We ran DD-r²SCAN + one-dimensional multiphonon theory with HSE06 coupling on interstitial C in alpha-Al2O3 (space group R-3c) (net spin 0 μB at charge +2 and 1 μB at charge +1, in a metastable form at charge +2) (remark: the same atoms are lower as another defect; one charge is never the lowest (negative U); from an extrapolated curve; near or past the s-wave limit, so it only shows fast capture; such values missed their lab check badly, and real capture can be far faster) and found that its σn (direct multiphonon, 300 K, q = +2) is 4.4e-13 cm².
When a gallium-on-arsenic antisite (Ga_As) in CuAu-type In0.5Ga0.5As (overall spin moment 0 μB when the defect charge is 0, 1 μB when it is -1) is calculated with r²SCAN + one-dimensional multiphonon theory with HSE06 coupling (remark: one charge would lose its carrier to a band; from an extrapolated curve; other routes probably dominate; such values missed their lab check badly, and real capture can be far faster), the direct multiphonon hole capture cross-section at 300 K, charge state -1 is 3.9e-15 cm².
We ran DD-r²SCAN + one-dimensional multiphonon theory with HSE06 coupling on a substitutional phosphorus impurity at the oxygen site (P_O) in monoclinic hafnia (space group P2_1/c) (3-fold Hf-coordinated O site, mean distance 2.08 Å, total magnetic moment 1 μB for q = 0 and 0 μB for q = -1) (remark: one charge is never the lowest (negative U); such values missed their lab check badly, and real capture can be far faster) and found that its σn (direct multiphonon, 300 K, q = 0) is 5.7e-23 cm².
When a substitutional magnesium impurity at the silicon site (Mg_Si) in β-silicon nitride (overall spin moment 2 μB when the defect charge is 0, 1 μB when it is -1) is calculated with HISS + one-dimensional multiphonon theory with HSE06 coupling (remark: from an extrapolated curve; near or past the s-wave limit, so it only shows fast capture; such values missed their lab check badly, and real capture can be far faster), the direct multiphonon hole capture cross-section at 300 K, charge state -1 is 4e-12 cm².
When a substitutional palladium impurity at the zinc site (Pd_Zn) in zinc oxide (overall spin moment 2 μB when the defect charge is +2, 3 μB when it is +1) is calculated with DD-r²SCAN + one-dimensional multiphonon theory with HSE06 coupling (remark: a lower electronic state was found; one vibration describes it poorly; other routes probably dominate; such values missed their lab check badly, and real capture can be far faster), the σn (direct multiphonon, 300 K, q = +2) is 9e-21 cm².
We ran DD-r²SCAN + one-dimensional multiphonon theory with HSE06 coupling on interstitial Tc in diamond cubic Si (space group Fd-3m) (net spin 1 μB at charge 0 and 2 μB at charge -1) (remark: other routes probably dominate; such values missed their lab check badly, and real capture can be far faster) and found that its σn (direct multiphonon, 300 K, q = 0) is 6.7e-21 cm².
When an oxygen-site vacancy (V_O) in sinoite (disilicon dinitride oxide) (overall spin moment 0 μB when the defect charge is 0, 1 μB when it is -1) is calculated with r²SCAN + one-dimensional multiphonon theory with HSE06 coupling (remark: such values missed their lab check badly, and real capture can be far faster), the σn (direct multiphonon, 300 K, q = 0) is 2.1e-16 cm².
When a substitutional platinum impurity at the hafnium site (Pt_Hf) in ordered Hf0.5Zr0.5O2 (space group Pc) (overall spin moment 1 μB when the defect charge is -3, 0 μB when it is -4) is calculated with r²SCAN + one-dimensional multiphonon theory with HSE06 coupling (remark: it has rearranged away from the named sites; one charge is never the lowest (negative U); one vibration describes it poorly; the repulsion is overstated; such values missed their lab check badly, and real capture can be far faster), the σn (direct multiphonon, 300 K, q = -3) is 7.6e-21 cm².
We ran HSE06 + one-dimensional multiphonon theory on Pd on Ga's site in wurtzite GaN (space group P63mc) (net spin 2 μB at charge +1 and 3 μB at charge 0) (remark: from an extrapolated curve; such values missed their lab check badly, and real capture can be far faster) and found that its direct multiphonon hole capture cross-section at 300 K, charge state 0 is 1.7e-16 cm², its direct multiphonon hole capture cross-section at 150 K, charge state 0 is 2.5e-16 cm², its direct multiphonon hole capture cross-section at 450 K, charge state 0 is 1.4e-16 cm², its nonradiative hole capture coefficient at 300 K, direct multiphonon emission, for a centre initially in charge state 0 is 1.8e-09 cm³/s and its apparent activation energy Eσ for hole capture at charge 0, from the cross-section near 300 K is -0.01 eV.
When C on Si's site next to interstitial H in 4H-SiC (space group P63mc) (on the quasi-cubic site of Si, net spin 1 μB at charge 0 and 0 μB at charge -1) is calculated with HSE06 + one-dimensional multiphonon theory (remark: such values missed their lab check badly, and real capture can be far faster), the σn (direct multiphonon, 300 K, q = 0) is 3e-14 cm², the σn (direct multiphonon, 150 K, q = 0) is 4.2e-14 cm², the σn (direct multiphonon, 450 K, q = 0) is 2.5e-14 cm², the direct multiphonon electron capture coefficient at 300 K for the defect in charge state 0 is 5.9e-07 cm³/s and the activation energy of the electron capture cross-section near 300 K, charge state 0 is -0.01 eV.
We ran HSE06 + one-dimensional multiphonon theory on the sodium interstitial (Na_i) in alpha-quartz silica (net magnetization 1 μB (q = 0), 0 μB (q = -1), metastable geometry for q = 0) (remark: one charge is never the lowest (negative U); near or past the s-wave limit, so it only shows fast capture; such values missed their lab check badly, and real capture can be far faster) and found that its σn (direct multiphonon, 300 K, q = 0) is 3.9e-13 cm², its σn (direct multiphonon, 150 K, q = 0) is 5.7e-13 cm², its σn (direct multiphonon, 450 K, q = 0) is 3e-13 cm², its direct multiphonon electron capture coefficient at 300 K for the defect in charge state 0 is 6.5e-06 cm³/s and its activation energy of the electron capture cross-section near 300 K, charge state 0 is -0.02 eV.
We ran DD-r²SCAN + one-dimensional multiphonon theory with HSE06 coupling on Os on Zr's site in monoclinic ZrO2 (space group P21/c) (net spin 3 μB at charge +1 and 2 μB at charge 0) (remark: from an extrapolated curve; other routes probably dominate; such values missed their lab check badly, and real capture can be far faster) and found that its σn (direct multiphonon, 300 K, q = +1) is 8.6e-24 cm².